At the r2SCAN+rVV10 level, the etch step (*Si)SiI3 + H2O(g) → *SiH + SiI3(OH)(g) (H2O breaking the last Si-Si back bond) on (111) surface of silicon with every outermost atom terminated by a single hydrogen atom (supercell cross-section 1.15 nm²) shows an interatomic distance between the newly bonded Si and H atoms in the product of 1.50 Å.